GaInO3 (R3c) / DFT-LDA / hole mass (harmonic mean over directions) 1.523 m_e